First-principles data

Task: estimate the r²SCAN+D3(BJ) result for orthorhombic LiScTe₂ (space group Pnnm).
Answer: theoretical band gap 0.7 eV

Q: What does MS-PBEl give for orthorhombic SnGe₁₁ (space group C222) (under biaxial strain of -1.5% in the (010) plane)?
A: The theoretical band gap is 0.0 eV.

Task: estimate the HISS result for orthorhombic Mg₃HfTi₂Ag₆ (space group Cmmm) (+2% uniaxial strain parallel to [100]).
Answer: theoretical band gap 0.0 eV

Q: What does vdW-DF3-opt1 give for cubic CsTaO₃ (space group Pm3̄m)?
A: The theoretical band gap is 1.8 eV.

Q: What does r²SCAN+rVV10 give for trigonal Hf₃SSe₂Te₃ (space group P3m1) (under biaxial strain of -1.6% in the (0001) plane)?
A: The theoretical band gap is 0.0 eV.

Q: What does DFT (r2SCAN) give for trigonal PdAu₃Ga₆ (space group P3m1) (16 GPa)?
A: The theoretical band gap is 0.0 eV.

Task: estimate the DFT (LDA) result for MgSnPBi (space group I212121).
Answer: theoretical band gap 0.0 eV

Task: estimate the DFT (r2SCAN) result for cubic ScN (under biaxial strain of +0.5% in the (001) plane).
Answer: theoretical band gap 0.3 eV
In experiments on unstrained ScN (Fm-3m), the band gap is 0.9 eV.

Q: What does TPSS give for orthorhombic KLaHf₂O₆ (space group Amm2)?
A: The theoretical band gap is 3.6 eV.

Q: What does DFT-PBEsol give for TiMnCo6 (space group P4/mmm)?
A: The theoretical band gap is 0.0 eV.

Task: estimate the hybrid DFT (HSE06) result for cubic VAg₃ (space group Pm3̄m).
Answer: theoretical band gap 0.0 eV

Task: estimate the hybrid DFT (HSE06) result for rhombohedral Na₂HgSnCl₆ (space group R3).
Answer: theoretical band gap 2.4 eV

Task: estimate the r²SCAN+D3(BJ) result for tetragonal C₆H₈FNO₂ (space group P4₁) (remark: doubtful: the cell isn't fully relaxed).
Answer: theoretical band gap 6.0 eV

Q: What does HSE06+D3 give for C3ClN (space group P21/m)?
A: The theoretical band gap is 5.2 eV.

Q: What does DD-RSH-CAM give for CsICl6 (space group R-3) (-3% biaxial strain in the (0001) plane)?
A: The theoretical band gap is 4.3 eV.

Q: What does TASK give for hexagonal CsBrCl₂ (space group P6₃/mmc) (under biaxial strain of +3% in the (0001) plane)?
A: The theoretical band gap is 3.5 eV.

Task: estimate the hybrid DFT (HSE06) result for Pt2ZnIn2 (space group P-3m1) (at 8 GPa).
Answer: theoretical band gap 0.0 eV

Q: What does PBE0 give for orthorhombic TiGeO₄ (space group Cmmm)?
A: The theoretical band gap is 3.5 eV.

Q: What does SG4 give for orthorhombic In₇N₃As₃Sb (space group Imm2)?
A: The theoretical band gap is 0.0 eV.

Q: What does hybrid DFT (HSE06) give for AgVO3 (space group R-3)?
A: The theoretical band gap is 2.6 eV.

Task: estimate the evGW0@r²SCAN result for Ge2SeTe (space group Pmn21).
Answer: theoretical band gap 0.8 eV

Task: estimate the PBEsol+DMFT result for orthorhombic Ni₅SnAs₂ (space group Immm).
Answer: theoretical band gap 0.0 eV

Q: What does hybrid DFT (HSE06) give for trigonal Cs₂PdNiH₆ (space group P3̄m1)?
A: The theoretical band gap is 0.9 eV.

Q: What does optB88-vdW give for tetragonal Pd₂AuSn (space group P4/mmm)?
A: The theoretical band gap is 0.0 eV.